First-principles data

DD-RSH-CAM predicts that Na incorporated on the Ga sublattice in ZnInGaO₄ (space group R3m, No. 160) has a zero phonon line (electron capture at charge -1) of 1.68 eV, a relaxation energy (electron capture at charge -1) of 1.27 eV, a mean phonon energy (electron capture at charge -1) of 44 meV, a lower bound on the Huang Rhys factor (electron capture at charge -1) of 28.7 and a classical barrier to nonradiative capture (electron capture at charge -1) of 0.03 eV.
r2SCAN with HSE06 band edges + a polaron self-interaction correction predicts that La incorporated on the Al sublattice in ordered Ga₀.₁₂₅Al₀.₈₇₅N (space group Cm, No. 8) (chemically ordered alloy, 2a site, 4 N neighbors, mean bond length 1.90 Å) has a zero phonon line (electron capture at charge +1) of 4.33 eV, a relaxation energy (electron capture at charge +1) of 0.66 eV, a mean phonon energy (electron capture at charge +1) of 68 meV, a lower bound on the Huang Rhys factor (electron capture at charge +1) of 9.8, a classical barrier to nonradiative capture (electron capture at charge +1) of 5.06 eV and an emission width at 300 K (electron capture at charge +1) of 0.54 eV.
HSE06 predicts that Mo incorporated on the Ga sublattice in wurtzite GaN (space group P6₃mc, No. 186) has a zero phonon line (electron capture at charge +2) of 1.95 eV, a relaxation energy (electron capture at charge +2) of 0.61 eV, a mean phonon energy (electron capture at charge +2) of 87 meV, a lower bound on the Huang Rhys factor (electron capture at charge +2) of 7.1, a classical barrier to nonradiative capture (electron capture at charge +2) of 0.73 eV and an emission peak if radiative (electron capture at charge +2) of 1.33 eV.
HSE06 gives Ru on Si's site in 4H-SiC (space group P63mc) (on the 2b site with 4 C neighbours at a mean 1.89 Å) a zero phonon line (electron capture at charge +1) of 2.43 eV, a relaxation energy (electron capture at charge +1) of 0.25 eV, a mean phonon energy (electron capture at charge +1) of 92 meV, a lower bound on the Huang Rhys factor (electron capture at charge +1) of 2.8, a classical barrier to nonradiative capture (electron capture at charge +1) of 4.66 eV and an emission peak if radiative (electron capture at charge +1) of 2.18 eV.